Computed values

Formula  expt.  Method  Remark  Result
rock salt NaI  longitudinal speed of sound 2.72 km/s (298 K), transverse speed of sound 1.518 km/s (NaCl structure, polycrystal, derived from elastic constants and density, VRH average), Debye temperature 164 K (rocksalt, calorimetric, low-temperature limit)  optB86b-vdW  -  sound velocity, longitudinal 2.86 km s⁻¹; speed of sound (shear) 1.64 km s⁻¹; Debye temperature (ΘD) 166 K
BIBO (BiB₃O₆)  refractive index 1.784 (single crystal, at 1064 nm, middle principal value, 298 K)  revPBE+D3  of the electrons alone, at long wavelengths  refractive index 1.90; refractive index anisotropy (Δn) 0.195